| crystal | space group | case | functional | remark | result |
|---|---|---|---|---|---|
| Y6MgNi2 | Immm, orthorhombic | - | phonons alone in r2SCAN, at 300 K | - | electron mean free path λ at 300 K (r2SCAN) 1.2 nm |
| Pd9Zn10 | Immm | (001) surface | r²SCAN | - | E_surf 1.09 J/m2 |
| Lu3BiMo2O12 | P2 | - | r2SCAN+U | - | net magnetic moment μ 0.00 μB/atom |
| KCuAl2Te4 | I-4, tetragonal | - | r2SCAN+rVV10 | - | net magnetic moment μ 0.00 μB/atom |
| Ga2Al5P5S3 | Pmc21, orthorhombic | - | r2SCANh | - | calculated smallest direct gap 3.31 eV; calculated SOC-corrected band gap 3.03 eV; formation energy with respect to competing phases 32 meV atom⁻¹ |
| HfSb2O4S | P4/mmm, tetragonal | - | r2SCAN+rVV10 | - | theoretical density 7.79 g cm⁻³; cohesive energy 5.35 eV per atom |
| NbMo2Tc3(01-14) | P-3m1, trigonal | - | r2SCAN+rVV10 | - | WF 4.24 eV |
| Mg2Si5O12 | P2/c, monoclinic | - | r²SCAN | without LO-TO splitting | top zone-centre optical mode 1201 cm⁻¹ |
| Ba3Au4Al4 | Immm, orthorhombic | - | r²SCAN | - | calculated band gap 0.00 eV |
| Na2BaO | P4/nmm | - | r²SCAN | - | theoretical density 2.83 g cm⁻³; formation energy with respect to competing phases 23 meV atom⁻¹; cohesive energy 3.11 eV per atom; Fermi-level density of states 0.26 per eV per atom |
| Sr6Sn2NF | Fm-3m | (110) surface | r²SCAN | - | E_surf 0.76 J/m2 |
| NaLiPdH6 | F-43m, cubic | - | r2SCAN+rVV10 | - | theoretical density 2.60 g cm⁻³; formation energy with respect to competing phases 124 meV atom⁻¹; cohesive energy 2.51 eV per atom |
| Ag3Ge5P6 | I-43m, cubic | temperature: 900, bands: hse06, carriers: electrons, doping: 19 | strained cells' stresses (r2SCAN+rVV10) | - | longitudinal modulus used as AMSET input 133 GPa |
| Mg4CuAg3Sb4 | I-42m, tetragonal | - | HSE | without scattering by electrons; metallic, and in good metals electrons carry most of the heat; the lattice part leaves out scattering by electrons, so may be too high | a-axis lattice thermal conductivity at 300 K (BTE, HSE06) 2.55 W/(m K); bb component of the lattice thermal conductivity tensor at 300 K (BTE with HSE06 force constants) 2.55 W/(m K); HSE06 lattice thermal conductivity κ_lat in the c direction at 300 K from the phonon Boltzmann equation 2.42 W/(m K); average isotopically pure lattice thermal conductivity at 300 K (BTE, HSE06) 2.52 W/(m K); largest eigenvalue of the κ_l tensor at 300 K (HSE06 + BTE) 2.55 W/(m K) |
| thallium bismuth selenide(210) | P4/mmm, tetragonal | - | r2SCAN+rVV10 | perhaps lowered by a distortion | E_surf 0.27 J/m2 |
| PbBi8Se | Imm2, orthorhombic | - | r2SCAN+rVV10 | - | theoretical density 9.51 g cm⁻³; formation energy with respect to competing phases 54 meV atom⁻¹; cohesive energy 2.70 eV per atom; Fermi-level density of states 0.06 per eV per atom |